First-principles data

Q: What does DFT-PBE give for trigonal YLuAl2O6 (P-3m1)?
A: The lowest optical phonon frequency at Γ (imaginary shown as negative) is 94.37 cm-1 and the ε<sub>∞</sub> (isotropic average) is 3.753.

Q: What does rev-vdW-DF2 give for trigonal hafnium disulfide (P-3m1) (in the NbS<sub>2</sub> lattice)?
A: The lowest optical phonon frequency at Γ (imaginary shown as negative) is 158.6 cm-1.

Q: What does DFT-PBEsol give for trigonal Ga<sub>2</sub>AlNAs<sub>2</sub> (P3m1)?
A: The second-order elastic constant C<sub>33</sub> is 191.9 GPa, the second-order elastic constant C<sub>44</sub> is 38.89 GPa, the ν (Hill average) is 0.309, the Vickers hardness H<sub>V</sub> from an empirical formula is 5.841 GPa, the polycrystalline P-wave velocity is 5.298 km s⁻¹ and the transverse acoustic velocity v<sub>T</sub> in polycrystalline form is 2.783 km s⁻¹.

Task: estimate the DFT-PBEsol result for MnIr3 (Cmcm) (+2% biaxial strain in the (001) plane).
Answer: lattice constant a 5.488 angstrom, lattice constant b 9.511 angstrom, c 4.214 angstrom, mass per unit volume 19.07 g/cm^3, mean nearest-neighbor separation 2.618 angstrom and shortest Ir nearest-neighbour distance 2.617 angstrom

Task: estimate the MACE-MPA-0 (machine-learned potential) result for a freestanding sheet of HfSTe (remark: without LO-TO splitting).
Answer: highest phonon wavenumber at q = 0 (without LO–TO splitting) 264 cm-1

Q: What does DFT-PBE give for tetragonal Hf2SrBaO6 (#123)?
A: The volume is 14.7 Å^3/atom.

Task: estimate the DFT (LDA) result for rhombohedral dibarium nitride (R-3m) (remark: doubtful: it includes the strain energy of another functional's geometry).
Answer: formation energy -0.65 eV per atom

Task: estimate the PBE0 result for TiZrS4 (P-3m1).
Answer: calculated E<sub>gap</sub> 1.68 eV